First-principles data

## Zr6AgO (P-1)
DFT-r2SCAN results
interband ε2 (3 eV): 14
interband ε2 (5 eV): 7.0

## K2ZrS4 (Pbca)
r2SCAN+rVV10 results
elastic constant (C44): 11.1 GPa
elastic constant (C55): 12.8 GPa
elastic constant (C66): 16.4 GPa

## tetragonal BiCu₃S₄ (I-42m)
DFT-r2SCAN results
shear modulus: 19.2 GPa
Young's modulus: 53.0 GPa
Poisson ratio: 0.38
density: 5.42 g/cm³
hydrostatic bulk modulus: 74.7 GPa
universal anisotropy index: 0.37

## orthorhombic CuTa₂O₆ (Pmmm)
DFT-r2SCAN results
nearest neighbours (Ta–O): 1.91 Å
nearest neighbours (Cu–O): 1.95 Å

## monoclinic RbKCuCl₄ (P2₁/m)
r2SCAN+U+rVV10 results
net moment: 0.00 μB/atom

## orthorhombic Hf₅Al (Cmmm)
DFT-r2SCAN results
electrons per atom (filled shells, Hf 5d): 3.1
band centre from the Fermi level (filled shells, Hf 5d): -1.68 eV
electrons per atom (filled shells, Al 3p): 2.5
band centre from the Fermi level (filled shells, Al 3p): -2.55 eV

## hexagonal LaPd₆Ga₄ (P-6m2)
DFT-r2SCAN results
resistivity times mean free path along worst axis: 20.0 ×10⁻¹⁶ Ω m²

## Sr2CoSbO6 (P21/c)
r2SCAN+U results
log moment slope with log volume: 0.02
hydrostatic bulk modulus: 152 GPa

## Tl2BaI4 (Cmmm)
r2SCAN shifted to the HSE06 gap+SOC results
refractive index at long wavelengths: 2.18
electronic permittivity: 4.74
refractive index at 589 nm: 2.37
birefringence at long wavelengths: 0.060
birefringence at 589 nm: 0.082
onset of direct absorption at 1 per μm: 2.45 eV

## monoclinic Ca₂LaYSe₄ (P2/m)
DFT-HSE06 results
theoretical band gap: 0.00 eV

## triclinic Dy₂Co(SO₄)₂(TeO₃)₂ (P-1)
r2SCAN+U results
net moment without 4f moments: 3 μB per formula unit
magnetisation without 4f moments: 0.12 T

## monoclinic RuO(SO₄) (C2/c)
DFT-r2SCAN results
elastic constant (C11): 280 GPa
elastic constant (C12): 14.7 GPa
elastic constant (C13): 129 GPa
elastic constant (C22): 77.8 GPa
elastic constant (C23): 34.3 GPa
elastic constant (C33): 302 GPa

## monoclinic La₄GeSb₂Se (P2/m)
r2SCAN+rVV10 results
states at the Fermi level per eV per atom of its element (La 5d): 0.11
states at the Fermi level per eV per atom of its element (La 4f): 0.024
states at the Fermi level per eV per atom of its element (Ge 4s): 0.001
states at the Fermi level per eV per atom of its element (Ge 4p): 0.22
states at the Fermi level per eV per atom of its element (Sb 5s): 0.00
states at the Fermi level per eV per atom of its element (Sb 5p): 0.085

## tetragonal Mg₂WIr₅B₂ (P4/mbm)
DFT-r2SCAN results
mean Bader charge (Mg): 1.67 e
mean Bader charge (W): 1.01 e
mean Bader charge (Ir): -0.92 e
mean Bader charge (B): 0.12 e

## tetragonal ordered Mg₀.₇₅Zn₀.₂₅Au (P4/mmm)
DFT-r2SCAN results
unscreened plasma energy of free electrons: 8.22 eV
least unscreened plasma energy over polarisations: 7.46 eV
plasmonic quality −ε1/ε2 at 633 nm: 1.9
sunlight absorbed by an opaque piece: 15 %
daylight through a 10 nm film: 22 %
width of hyperbolic range: 0.00 eV

## cubic IrInSb (F-43m)
DFT-r2SCAN results
colour CIELAB (L*): 74
colour CIELAB (a*): 2
colour CIELAB (b*): 5
colour CIELAB (C*): 6

## hexagonal Sr₂Rh₁₂As₇ (P-6)
DFT-r2SCAN results
energy of formation: -0.68 eV/atom

## Ca3Ir2Cu2Si4 (Immm)
DFT-r2SCAN results
absorption of a small sphere in water (400 to 700 nm): 22 μm²/μm³
absorption of a small sphere in water (700 to 1350 nm): 5.9 μm²/μm³

## C12H10O2PbS2 (P21/c)
r2SCAN+rVV10 results
field gradient Vzz (Pb): 15.3 ×10²¹ V/m²
field gradient's asymmetry (Pb): 0.27
field gradient Vzz (O): 14.8 ×10²¹ V/m²
field gradient's asymmetry (O): 0.95
quadrupole coupling size (O): 9.15 MHz
highest NQR line (O): 2.44 MHz

## orthorhombic Ba₄P₃ (Pbam)
r2SCAN+rVV10 results
bulk over shear modulus: 1.96
longitudinal sound speed: 3.58 km/s
transverse sound speed: 1.97 km/s
mean sound speed: 2.19 km/s
Debye temperature: 203 K
minimum lattice thermal conductivity: 0.40 W/(m K)

## triclinic Yb₂Zn(SO₄)₂(TeO₃)₂ (P-1)
DFT-r2SCAN results
magnetisation: 0.078 T

## tetragonal Ti₅CrIr₄ (P4/mmm)
DFT-r2SCAN results
energy of formation: -0.74 eV/atom

## orthorhombic Na₄TlBr₅ (Immm)
DFT-HSE06 results
theoretical band gap: 3.73 eV

## GaAlO3 (Pna21)
DFT-r2SCAN results
electrons per atom (filled shells, O 2p): 5.1
band centre from the valence band top (filled shells, O 2p): -2.61 eV

## rhombohedral CoPtSi₄ (R-3m)
DFT-r2SCAN results
colour CIELAB (L*): 66
colour CIELAB (a*): 0.00
colour CIELAB (b*): -1
colour CIELAB (C*): 1

## monoclinic C₁₅H₁₅BrO₃ (P2₁)
r2SCAN+rVV10 results
mean Bader charge (C): 0.19 e
mean Bader charge (H): 0.06 e
mean Bader charge (O): -1.19 e
mean Bader charge (Br): -0.05 e

## monoclinic KTlPbSe₂ (C2/m)
r2SCAN+rVV10 results
mean Bader charge (K): 0.80 e
mean Bader charge (Tl): 0.42 e
mean Bader charge (Pb): 0.80 e
mean Bader charge (Se): -1.01 e

## orthorhombic Ce₄CmO₉ (Imm2)
DFT-HSE06 results
theoretical band gap: 0.31 eV

## monoclinic IrSnAs (P2₁/c)
DFT-r2SCAN results
electrons per atom (filled shells, Ir 5d): 8.1
band centre from the Fermi level (filled shells, Ir 5d): -2.89 eV
electrons per atom (filled shells, Sn 5s): 1.5
band centre from the Fermi level (filled shells, Sn 5s): -6.88 eV
electrons per atom (filled shells, Sn 5p): 2.4
band centre from the Fermi level (filled shells, Sn 5p): -3.03 eV

## tetragonal VIr₃In₂ (P4/mmm)
DFT-r2SCAN results
states at the Fermi level per eV per atom of its element (V 3d): 1.16
states at the Fermi level per eV per atom of its element (Ir 5d): 0.46
states at the Fermi level per eV per atom of its element (In 5s): 0.028
states at the Fermi level per eV per atom of its element (In 5p): 0.14

## V9Mn2 (C2/m)
DFT-r2SCAN results
absorption of a small sphere in water (400 to 700 nm): 9.5 μm²/μm³
absorption of a small sphere in water (700 to 1350 nm): 4.1 μm²/μm³

## tetragonal NdMgSn (I4/mmm)
DFT-r2SCAN results
interband ε2 (0.5 eV): 28
interband ε2 (0.75 eV): 25
interband ε2 (1 eV): 22
interband ε2 (1.25 eV): 19
interband ε2 (1.5 eV): 15
interband ε2 (2 eV): 15